AlN, Be replacing Al complexed with a vacancy on the Al sublattice, charge -1, spin 3/2, about Cs symmetry, nucleus: Al with 4 N at 1.87 to 1.91 Å, 3.67 Å from the atom with the most spin, mean of 2 alike by HSE06 (remark: a state with opposed spins is lower; the ground state is unsure; the isotropic part lacks core polarization) => ²⁷Al isotropic hyperfine coupling constant -8.79 MHz, axial part b of the aluminum-27 hyperfine interaction (A∥ = A_iso + 2b) 0.35 MHz
α-Al₂O₃ (R-3c, #167), Ca replacing Al, charge +2, spin 3/2, about C3 symmetry, nucleus: Al with 6 O at 1.80 to 2.04 Å, 2.0 Å from the atom with the most spin, mean of 3 alike by r2SCAN on HSE06 geometries (remark: the ground state is unsure; the isotropic part lacks core polarization) => ²⁷Al isotropic hyperfine coupling constant -4.58 MHz, axial part b of the aluminum-27 hyperfine interaction (A∥ = A_iso + 2b) -0.21 MHz